Computed values

M05 gives AlBN2 (space group Pmc21) (at 4 GPa) a computed lowest direct band-gap energy E_dir of 7.153 eV.